a-InGaZnO4, In atom (neighbours O at 2.04, 2.11, 2.16, 2.24 and 2.26 Å; H at 2.13 Å; nearest metal Zn at 3.04 Å; 2.13 Å from the defect) at an O vacancy holding two H (charge +1; as two H on metals; the missing O was bonded to 3 In and 1 Zn; nearest metals Zn at 1.7 Å, In at 2.3 Å, In at 2.3 Å, In at 2.5 Å and Zn at 3.0 Å) | r2SCAN (remark: a learned potential made the glass; the structure isn't a minimum in HSE06; this method's Ga and In couplings were 30 to 70% too small in two measured radicals; the isotropic part lacks core polarization; this form is never the stable one in HSE06) | isotropic hyperfine parameter a for In-115 18.8 MHz | principal ¹¹⁵In hyperfine coupling constant of least magnitude 2.6 MHz | ¹¹⁵In hyperfine coupling tensor principal component (intermediate in magnitude) 8.0 MHz | ¹¹⁵In hyperfine coupling tensor principal component (largest in magnitude) 45.9 MHz